Calculated properties

loss of one Cl atom from adsorbed MoCl4 to the Mo(321) surface, leaving MoCl3* and Cl*, at a CH3 precoverage of 7.2 per nm², slab area 1.11 × 10⁻¹⁴ cm² per cell by harmonic transition-state theory on r2SCAN+rVV10//rev-vdW-DF2 (remark: the same calculation in rev-vdW-DF2 missed its lab check on clean surfaces' barriers; the saddle has no imaginary mode on a rigid slab; the layer rearranges into a higher form than its reference, and a lower one may exist; the search may have missed a lower arrangement of the layer; may be too fast, as any rise to the separated fragments isn't counted) -> log10 of the probability of reaction per impinging gas molecule at 300 °C, provided the layer does not block it 0.0
reaction ScCp2Cl* → Sc(cyclo[CCHCHCHCH])CpCl* + H* on Al/Sc-terminated Al3Sc(111) precovered with 10.3 Sc per nm², slab area 2.03 × 10⁻¹⁴ cm² per cell by harmonic transition-state theory on r2SCAN+rVV10//rev-vdW-DF2 (remark: the same calculation in rev-vdW-DF2 missed its lab check on clean surfaces' barriers; the surface itself rearranges; may be too fast, as any rise to the separated fragments isn't counted) -> log10 of the reactive sticking coefficient at 300 °C 0.0
reaction Ir(EtCp)(cod)* → Ir(cyclo[CCH2CH2CHCHCH2CH2CH])(EtCp)* + H* on Ir(211) precovered with 1.1 (EtCp) per nm², 1.82 nm² cell, cod: 1,5-cyclooctadiene by harmonic transition-state theory on rev-vdW-DF2 (remark: this method missed its lab check on clean surfaces' barriers; the barrier may be far too high, as the path may not begin at the reactant's lowest pose; the layer rearranges into a higher form than its reference, and a lower one may exist; the search may have missed a lower arrangement of the layer; any barrier to entering the layer is left out; may be too fast, as any rise to the separated fragments isn't counted) -> log10 of the probability of reaction per impinging gas molecule at 300 °C, provided the layer does not block it 0.0
the reaction RuCl2(CO)3* → RuCl(CO)3* + Cl* on Ru(0001) precovered with 23.6 B per nm², 1.02 nm² cell by harmonic transition-state theory on rev-vdW-DF2 (remark: this method missed its lab check on clean surfaces' barriers; the layer has a lower arrangement that the search missed; the saddle has no imaginary mode on a rigid slab; the search may have missed a lower arrangement of the layer; may be too fast, as any rise to the separated fragments isn't counted; further bonds break past the saddle) -> log10 of the reactive sticking coefficient at 300 °C 0.0
loss of one H atom from adsorbed (CH3)3CNH2 to the Rh(111) surface, leaving CH3C(CH2)(CH3)NH2* and H*, at a CO precoverage of 7.9 per nm², slab area 1.01 × 10⁻¹⁴ cm² per cell by harmonic transition-state theory on optB88-vdW//rev-vdW-DF2 (remark: the same calculation in rev-vdW-DF2 missed its lab check on clean surfaces' barriers; any barrier to entering the layer is left out; may be too fast, as any rise to the separated fragments isn't counted) -> log10 of the probability of reaction per impinging gas molecule at 300 °C, provided the layer does not block it 0.0
surface reaction SiH3N(CH3)2(ad) → SiH2N(CH3)2(ad) + H(ad) on the Si termination of C54-TiSi2(111) in the presence of 8.8 preadsorbed Br atoms per nm², slab area 1.36 × 10⁻¹⁴ cm² per cell by harmonic transition-state theory on RPBE//rev-vdW-DF2 (remark: the layer has a lower arrangement that the search missed; the surface itself rearranges; the search may have missed a lower arrangement of the layer; may include a further rebuilding of the surface; the layer is metastable; may be too fast, as any rise to the separated fragments isn't counted) -> log10 of the probability of reaction per impinging gas molecule at 300 °C, provided the layer does not block it -22.5
the reaction Ni(CH2CHCH2)(Cp)* → Ni(cyclo[CCHCHCHCH])(CH2CHCH2)* + H* on Ni/Si-terminated NiSi(111) precovered with 7.8 Ni per nm², 1.16 nm² cell by harmonic transition-state theory on rev-vdW-DF2 (remark: this method missed its lab check on clean surfaces' barriers; may be too fast, as any rise to the separated fragments isn't counted) -> log10 of the reactive sticking coefficient at 300 °C 0.0
Si2H6(ads) → SiH3SiH2(ads) + H(ads) on CoSi2(111) (Si termination, Cl precoverage 9.9 nm⁻²), slab area 1.12 × 10⁻¹⁴ cm² per cell by harmonic transition-state theory on RPBE//rev-vdW-DF2 (remark: the layer has a lower arrangement that the search missed; the surface itself rearranges; the layer rearranges into a higher form than its reference, and a lower one may exist; may include a further rebuilding of the surface; a lower path may have been missed) -> log10 of the probability of reaction per impinging gas molecule at 300 °C, provided the layer does not block it -28.9
SiH3Cl(ads) → SiH3(ads) + Cl(ads) on NbSi2(10-12) (Si termination, F precoverage 16.3 nm⁻²), slab area 1.53 × 10⁻¹⁴ cm² per cell by harmonic transition-state theory on r2SCAN+rVV10//rev-vdW-DF2 (remark: the same calculation in rev-vdW-DF2 missed its lab check on clean surfaces' barriers; the layer has a lower arrangement that the search missed; the barrier may be too high, as the path starts above the reactants' lowest state; the saddle has no imaginary mode on a rigid slab; the surface itself rearranges; the layer rearranges into a higher form than its reference, and a lower one may exist; may include a further rebuilding of the surface) -> log10 of the probability of reaction per impinging gas molecule at 300 °C, provided the layer does not block it -33.0
the reaction Ni(iPr-dad)2* → Ni(iPr-dad)* + iPr-dad* on Al/Ni-terminated NiAl(110) precovered with 0.6 iPr-dad per nm², 1.64 nm² cell, iPr-dad: 1,4-diisopropyl-1,4-diazabutadiene by harmonic transition-state theory on rev-vdW-DF2 (remark: this method missed its lab check on clean surfaces' barriers; the path may rise further; any barrier to entering the layer is left out; only an estimate, as no saddle converged; may be too fast, as any rise to the separated fragments isn't counted) -> log10 of the probability of reaction per impinging gas molecule at 300 °C, provided the layer does not block it -7.9
the reaction SiH3CH3* → CH3* + SiH3* on Si-terminated tetragonal MoSi2(112) precovered with 1.8 C6H6 per nm², 1.65 nm² cell by harmonic transition-state theory on RPBE//rev-vdW-DF2 -> log10 of the probability of reaction per impinging gas molecule at 300 °C, provided the layer does not block it -22.4
reaction SiHCl3* → SiHCl2* + Cl* on Si-terminated MnP-type RhSi(011) (axes b < a < c) precovered with 3.8 CH2CHCH2 per nm², slab area 1.58 × 10⁻¹⁴ cm² per cell by harmonic transition-state theory on rev-vdW-DF2 (remark: this method missed its lab check on clean surfaces' barriers; the layer has a lower arrangement that the search missed; the layer rearranges into a higher form than its reference, and a lower one may exist; any barrier to entering the layer is left out; the saddle is mainly another motion than the bond's breaking; may be too fast, as any rise to the separated fragments isn't counted; further bonds break past the saddle) -> log10 of the probability of reaction per impinging gas molecule at 300 °C, provided the layer does not block it -5.1
reaction Ru(EtCp)2* → Ru(EtCp)* + (EtCp)* on Al-terminated RuAl(100) precovered with 4.3 C2H5 per nm², slab area 1.61 × 10⁻¹⁴ cm² per cell by harmonic transition-state theory on RPBE//rev-vdW-DF2 (remark: the saddle has no imaginary mode on a rigid slab; DFT didn't follow the whole path; may be too fast, as any rise to the separated fragments isn't counted) -> log10 of the probability of reaction per impinging gas molecule at 300 °C, provided the layer does not block it -45.1
formation of RhCl2* and Cl* from RhCl3* on the Al/Rh-terminated RhAl(110) slab with CH3 preadsorbed at a surface density of 7.9 nm⁻², slab area 1.01 × 10⁻¹⁴ cm² per cell by harmonic transition-state theory on optB88-vdW//rev-vdW-DF2 (remark: the same calculation in rev-vdW-DF2 missed its lab check on clean surfaces' barriers; any barrier to entering the layer is left out; may be too fast, as any rise to the separated fragments isn't counted) -> log10 of the probability of reaction per impinging gas molecule at 300 °C, provided the layer does not block it 0.0
the reaction SiCl4* → SiCl3* + Cl* on Co/Si-terminated CoSi(100) precovered with 1.9 (Cp) per nm², 1.56 nm² cell by harmonic transition-state theory on optB88-vdW//rev-vdW-DF2 (remark: the same calculation in rev-vdW-DF2 missed its lab check on clean surfaces' barriers; any barrier to entering the layer is left out; DFT didn't follow the whole path; may be too fast, as any rise to the separated fragments isn't counted) -> log10 of the probability of reaction per impinging gas molecule at 300 °C, provided the layer does not block it -0.2